First-principles data

- bare TiN(100), O atom (bonded to S) of intact adsorbed MeSO3H, coverage 0.86 per nm²: r²SCAN+rVV10 (remark: at best metastable, as a reacted form is lower) d_O-S 1.43 angstrom, height above the topmost non-hydrogen atom of the adsorbate-free surface 4.3 angstrom
- MgO(111) after surface hydroxylation, with 13.1 OH/nm² in bridging positions, O atom (in CH3O3S; bonded to S; accepting an H bond from O; one of 2 alike) of the adsorbed product of the step OH* + MeSO3H → O3SMe* + H2O, coverage 1.09 × 10¹⁴ cm⁻²: r²SCAN+rVV10 (remark: the product may have lower forms) d_O-S 1.45 angstrom, hydrogen-bond distance to the H of the donor O–H group 1.88 angstrom, height above the topmost non-hydrogen atom of the adsorbate-free surface 2.2 angstrom
- gaseous methanesulfonic acid (MeSO3H), O atom (bonded to S; one of 2 alike), isolated gas-phase molecule: r²SCAN+rVV10 d_O-S 1.42 angstrom
- hexagonal La2O3(0001) hydroxylated to 10.0 OH groups/nm², O atom (in CH3O3S; bonded to S; accepting an H bond from O) of the adsorbed product of the step OH* + MeSO3H → O3SMe* + H2O, coverage 0.83 × 10¹⁴ cm⁻²: r²SCAN+rVV10 (remark: one of several forms of this termination; the surface is metastable, as it has a lower form; the product may have lower forms) d_O-S 1.45 angstrom, hydrogen-bond distance to the H of the donor O–H group 2.12 angstrom, height above the topmost non-hydrogen atom of the adsorbate-free surface 1.8 angstrom
- bare CoSi2(111), ending in a Si-Co-Si trilayer, O atom (in OS; bonded to S, and to Si of the surface) of reacted SOCl2 (split into OS (on Co and Si) and 2 × Cl (on Co and Si)), coverage 0.91 per nm²: r²SCAN+rVV10 (remark: other products may be lower) d_O-S 1.68 angstrom, O–Si bond length to the surface 1.72 angstrom, height above the topmost non-hydrogen atom of the adsorbate-free surface 1.6 angstrom